Computed values

[HSE06 with spin–orbit coupling] 2H-AlCuO2 (space group P63/mmc), conduction electrons: largest ratio of power factor to scattering time at 600 K = 36 ×10¹⁰ W/(m K² s)
[r²SCAN with spin–orbit coupling] RhNi6Fe (space group P4/mmm): μ_orb of Fe (spins ∥ c) = 0.051 μB, μ_orb of Rh (spins ∥ c) = 0.081 μB, orbital moment μL of Fe for spins parallel to the a axis = 0.058 μB, orbital moment μL of Rh for spins parallel to the a axis = 0.104 μB
[r²SCAN with spin–orbit coupling] Co2Ni6Cu3 (space group R-3m): magnetic anisotropy energy density = 0.30 MJ/m³, magnetocrystalline energy = 0.037 meV per magnetic atom, μ₀H_a = 1.1 T, magnetic hardness parameter = 0.86, upper limit of the energy product = 102 kJ/m³
[r²SCAN with spin–orbit coupling] Rh4Mn3Mg (space group Pmmm): magnetic anisotropy energy density = 0.70 MJ/m³, magnetocrystalline energy = 0.16 meV per magnetic atom
[HSE06 with spin–orbit coupling] Bi2Ge3S6 (space group R3m), conduction electrons: largest ratio of power factor to scattering time at 300 K = 0.85 ×10¹⁰ W/(m K² s), largest ratio of power factor to scattering time at 600 K = 1.3 ×10¹⁰ W/(m K² s), largest ratio of power factor to scattering time at 900 K = 1.4 ×10¹⁰ W/(m K² s)
[DFT-r2SCAN] AlAuTa2 (space group Pmmm), Mössbauer hyperfine parameters of 197Au: quadrupole splitting ΔEQ of Au = -2.25 mm/s, EFG Vzz (Au) = -20.0 ×10²¹ V/m², ηQ(Au) = 0.61
[r²SCAN+rVV10] amorphous indium-tellurium (13 at.% In and 87 at.% Te): energy of formation ΔEf = -0.031 eV per atom
[DFT-r2SCAN] Pt4LaCa3 (space group P4/mmm): EFG Vzz (Pt) = 5.56 ×10²¹ V/m², ηQ(Pt) = 0.95
[DFT-r2SCAN] In2AuAgPd2Zr2 (space group P-4m2), Mössbauer hyperfine parameters of 197Au: quadrupole splitting ΔEQ of Au = -0.01 mm/s
[DFT-r2SCAN] Ti2La2O5Se2 (space group C2/m): average vibrational frequency of the lanthanum atoms = 135 cm^-1, average vibrational frequency of the titanium atoms = 294 cm^-1, average vibrational frequency of the oxygen atoms = 378 cm^-1, average vibrational frequency of the selenium atoms = 147 cm^-1
[DFT-HSE06] Bi4In2S9 (space group P-3c1), interstitial S (remark: further charges may be stable): charge-state transition level (0/−2) referenced to the VBM = 0.83 eV, charge-state transition level (0/−2) under the CBM = 0.43 eV
[DFT-r2SCAN] Ir2MoTa (space group P4/mmm): magnitude of the Mo quadrupole coupling constant = 1.22 MHz, highest ν_NQR(Mo) = 0.365 MHz, EFG Vzz (Ir) = 1.61 ×10²¹ V/m², ηQ(Ir) = 0.81, magnitude of the Ir quadrupole coupling constant = 31.7 MHz, highest ν_NQR(Ir) = 17.5 MHz
[HSE06 with spin–orbit coupling] junction between Ga0.4375In0.5625Sb and In0.8125Al0.1875As0.3125Sb0.6875 on a (110) InAs0.625Sb0.375 substrate: valence band discontinuity ΔEv (positive if higher in Ga0.4375In0.5625Sb) = 0.246 eV, calculated band gap of Ga0.4375In0.5625Sb = 0.250 eV
[r²SCAN with spin–orbit coupling] beta-CdP2, free holes: largest ratio of power factor to scattering time at 300 K = 18 ×10¹⁰ W/(m K² s), largest ratio of power factor to scattering time at 600 K = 34 ×10¹⁰ W/(m K² s), largest ratio of power factor to scattering time at 900 K = 40 ×10¹⁰ W/(m K² s)
[DFT-r2SCAN] Ga2Ir3La (space group P6/mmm): magnitude of the Ir quadrupole coupling constant = 316 MHz, highest ν_NQR(Ir) = 177 MHz
[DFT-r2SCAN] IrRhLa2As2O2 (space group P-4m2), Mössbauer hyperfine parameters of 193Ir: quadrupole splitting ΔEQ of Ir = 0.34 mm/s, EFG Vzz (Ir) = 2.20 ×10²¹ V/m², ηQ(Ir) = 0.00